Cd2 Ge1 S4 (I4̄2m) | r2SCAN+rVV10 | shear modulus: 13.7 GPa | Young's modulus: 36.5 GPa